Simulation summary

When Al2Se2S (Cc, #9) is calculated with r²SCAN+rVV10, the enthalpy of formation is -1.1 eV/atom. We ran HSE06+D3 on ZrSnS3 (Pnma, #62) and found that its enthalpy of formation is -1.3 eV/atom. We ran DFT (r2SCAN) on SrCu2O3 (Cmmm) and found that its enthalpy of formation is -1.5 eV/atom. We ran DFT (r2SCAN) on KNaZnAs2O7 (P21/c, #14) and found that its enthalpy of formation is -1.7 eV/atom.